With r2SCAN+rVV10, we obtain for C17H14O3S (P-1, no. 2) a C 2p orbital occupancy per atom of 2.9, a C 2p-band center vs. VBM (occupied states) of -4.81 eV, a H 1s orbital occupancy per atom of 0.7, a H 1s-band center vs. VBM (occupied states) of -5.72 eV, an O 2p orbital occupancy per atom of 4.7 and an O 2p-band center vs. VBM (occupied states) of -4.39 eV. With r²SCAN, we obtain for AuSc6Se5 (C2/m, no. 12) a ρ × λ (worst axis) of 38.0 ×10⁻¹⁶ Ω m². With r2SCAN+U, we obtain for CoO6WZn2 (R3, no. 146) an energy offset ΔE to the next same-spin valence band of 0.18 eV. Calculations on PbMoO3(SeO3) (P-1) with r²SCAN yield a Se 4p orbital occupancy per atom of 2.1, a Se 4p-band center vs. VBM (occupied states) of -4.83 eV, an O 2p orbital occupancy per atom of 4.8 and an O 2p-band center vs. VBM (occupied states) of -2.90 eV.